- RbLaS2 in R-3m, +2% biaxial strain in the (0001) plane, other dimensions held: WC strain energy E_s 6.592 meV per atom, average in-plane stress (tensile positive) 1.960 GPa
- trigonal AlAs2Ga in P3m1, trigonal, under biaxial strain of +2% in the (0001) plane: AM05 strain energy E_s 8.479 meV per atom, average in-plane stress (tensile positive) 2.972 GPa
- trigonal AlAsGa2P2 in P3m1, trigonal, uniaxially strained by +2% along [1-100]: GFN1-xTB (tight binding) strain energy E_s 2.498 meV per atom, longitudinal stress in uniaxial tension (+) or compression (−) 1.824 GPa
- orthorhombic GeSeSnTe in Pmn21, orthorhombic, uniaxially strained by +1% along [001]: rev-vdW-DF2 strain energy E_s 0.142 meV per atom, longitudinal stress in uniaxial tension (+) or compression (−) 0.205 GPa
- Re3Co5 in Pmm2, -1.2% biaxial strain in the (010) plane: PET-OMat-S (machine-learned potential) strain energy E_s 5.299 meV per atom, average in-plane stress (tensile positive) -5.861 GPa
- hexagonal zinc selenide, under biaxial strain of -1% in the (0001) plane: PBE+rVV10L (remark: doubtful: it includes the strain energy of another functional's geometry) strain energy E_s 6.928 meV per atom
- trigonal Ge2SiSn in P3m1, trigonal, uniaxial strain ∥ [11-20]: +3%, transverse dimensions constant: GFN1-xTB (tight binding) strain energy E_s 6.480 meV per atom, longitudinal stress in uniaxial tension (+) or compression (−) 2.635 GPa
- trigonal MgO2Zn in P3m1, trigonal, +2% biaxial (0001) strain at constant perpendicular cell length: PBEsol+D3 strain energy E_s 9.619 meV per atom, average in-plane stress (tensile positive) 5.963 GPa
- Ba2ZrTiO6 in Pmm2, +1.6% uniaxial strain along [100]: PET-OMat-S (machine-learned potential) strain energy E_s 2.373 meV per atom, longitudinal stress in uniaxial tension (+) or compression (−) 3.302 GPa
- rhombohedral GaInNSb in R3m, rhombohedral, +2% biaxial (0001) strain at constant perpendicular cell length: MACE-MPA-0 (machine-learned potential) strain energy E_s 6.400 meV per atom, average in-plane stress (tensile positive) 2.232 GPa
- tetragonal manganese chromite in I41md, tetragonal, under biaxial strain of -1.5% in the (100) plane: PET-OMat-S (machine-learned potential) (remark: doubtful) strain energy E_s 4.161 meV per atom, average in-plane stress (tensile positive) -3.948 GPa
- SnSi2O6 in C2, +3% uniaxial strain along [100]: PBEsol+D3 strain energy E_s 1.158 meV per atom, longitudinal stress in uniaxial tension (+) or compression (−) 1.002 GPa
- monoclinic LaO8ScTa2 in Cm, monoclinic, uniaxially strained by -1% along [100]: MACE-MPA-0 (machine-learned potential) strain energy E_s 0.459 meV per atom, longitudinal stress in uniaxial tension (+) or compression (−) -1.060 GPa
- orthorhombic NiRb2Te2 in Immm, orthorhombic, [100], [010] shear strain component = +4.5%: r2SCAN+rVV10 strain energy E_s 4.270 meV per atom, τ 0.913 GPa
- rock-salt NaF in Fm-3m, -1% biaxial strain in the (001) plane: r2SCAN strain energy E_s 1.382 meV per atom, average in-plane stress (tensile positive) -1.649 GPa
- tetragonal NbO6Sr2Ti in P4/mmm, tetragonal, under biaxial strain of -1% in the (001) plane: PET-OMat-S (machine-learned potential) strain energy E_s 2.921 meV per atom, average in-plane stress (tensile positive) -3.690 GPa
- SiZrO4 in I-4m2, -2.4% biaxial strain in the (001) plane: PBE strain energy E_s 12.75 meV per atom, average in-plane stress (tensile positive) -7.366 GPa
- NZP-type CaO24P6Ti4, uniaxially strained by +2.25% along [0001]: PET-OMAD-S (machine-learned potential) strain energy E_s 2.032 meV per atom, longitudinal stress in uniaxial tension (+) or compression (−) 2.216 GPa
- Zn2SeTe in R3m, +1% biaxial strain in the (0001) plane: Stillinger-Weber (force field) strain energy E_s 2.374 meV per atom, average in-plane stress (tensile positive) 1.440 GPa
- face-centered cubic titanium, uniaxial strain ∥ [110]: +1.6%, transverse dimensions constant: PET-OMat-S (machine-learned potential) strain energy E_s 1.577 meV per atom, longitudinal stress in uniaxial tension (+) or compression (−) 1.795 GPa
- rhombohedral Al2In3P5 in R3m, rhombohedral, under biaxial strain of -1.2% in the (0001) plane: MACE-MPA-0 (machine-learned potential) strain energy E_s 3.590 meV per atom, average in-plane stress (tensile positive) -2.020 GPa
- alpha-boron suboxide, uniaxial strain ∥ [1-100]: +1.6%, transverse dimensions constant: r2SCAN+rVV10 strain energy E_s 3.369 meV per atom, longitudinal stress in uniaxial tension (+) or compression (−) 9.591 GPa
- rhombohedral Ga3In3O12W in R3, rhombohedral, under biaxial strain of -1% in the (0001) plane: PET-OMat-S (machine-learned potential) strain energy E_s 1.120 meV per atom, average in-plane stress (tensile positive) -1.549 GPa
- orthorhombic Cd2STe2Zn in Imm2, orthorhombic, under biaxial strain of -1% in the (001) plane: Stillinger-Weber (force field) strain energy E_s 1.182 meV per atom, average in-plane stress (tensile positive) -0.659 GPa
- tetragonal perovskite lead titanate, uniaxially strained by -1.2% along [100]: PBE strain energy E_s 0.730 meV per atom, longitudinal stress in uniaxial tension (+) or compression (−) -1.417 GPa
- monoclinic zinc metavanadate in C2, monoclinic, under biaxial strain of +0.75% in the (001) plane: PBE (remark: doubtful: it includes the strain energy of another functional's geometry) strain energy E_s -1.614 meV per atom
- BaSrW2O8 in I-4, +0.75% biaxial strain in the (001) plane: LAK strain energy E_s 0.443 meV per atom, average in-plane stress (tensile positive) 0.926 GPa
- ZnSiN2 in P3m1, +2% uniaxial strain along [0001]: PBEsol strain energy E_s 4.518 meV per atom, longitudinal stress in uniaxial tension (+) or compression (−) 7.009 GPa
- ScInN2 in R-3m, +2.4% biaxial strain in the (0001) plane: PBEsol (remark: doubtful) strain energy E_s 17.48 meV per atom
- orthorhombic Ba2O9SrTi3 in Cmmm, orthorhombic, uniaxially strained by -1.2% along [010]: MACE-MPA-0+D3(BJ) (machine-learned potential) strain energy E_s 1.641 meV per atom, longitudinal stress in uniaxial tension (+) or compression (−) -3.507 GPa
- orthorhombic AlGaInSb3 in Imm2, orthorhombic, [010], [100] shear strain component = +1.5%: PBEsol strain energy E_s 0.397 meV per atom, τ 0.276 GPa
- triclinic GeN4OSeSi3 in P1, triclinic, under biaxial strain of +0.75% in the (100) plane: PBEsol strain energy E_s 1.454 meV per atom, average in-plane stress (tensile positive) 2.366 GPa